Y5IrPd4 (P4/mmm, no. 123) | r2SCAN | Fermi-level density of states 0.55 per eV per atom
Ag2Au4Zn (Cmmm) | r2SCAN | Fermi-level density of states 0.26 per eV per atom
BaPdPtGe2 (I-4m2, no. 119) | r2SCAN | Fermi-level density of states 0.53 per eV per atom
TiCuSn4 (P4/mcc, no. 124) | r2SCAN | Fermi-level density of states 0.46 per eV per atom
La2PtCuGe2 (P-6m2, no. 187) | r2SCAN | Fermi-level density of states 0.47 per eV per atom
CaPd3Pt2 (P6/mmm, no. 191) | r2SCAN | Fermi-level density of states 0.78 per eV per atom
Ca2Ag3Al2 (C2/m) | r2SCAN | Fermi-level density of states 0.43 per eV per atom
Ba2Pd5Ge3 (Ibam, no. 72) | r2SCAN | Fermi-level density of states 0.58 per eV per atom
VW2Mo (Immm) | r2SCAN | Fermi-level density of states 0.43 per eV per atom
Ta7Fe6B8 (P6/m, no. 175) | r2SCAN | Fermi-level density of states 0.25 per eV per atom
La2Mn3Cu9P7 (P-6, no. 174) | r2SCAN | Fermi-level density of states 0.074 per eV per atom
La3Zn2 (P4/mmm, no. 123) | r2SCAN | Fermi-level density of states 0.94 per eV per atom
NiIr3 (Cmmm, no. 65) | r2SCAN | Fermi-level density of states 0.92 per eV per atom
La2RuAg (Amm2, no. 38) | r2SCAN | Fermi-level density of states 0.49 per eV per atom
LaCo2Si (P63/mmc, no. 194) | r2SCAN | Fermi-level density of states 0.80 per eV per atom
Mo2Ru5AlB2 (P4/mbm) | r2SCAN | Fermi-level density of states 0.24 per eV per atom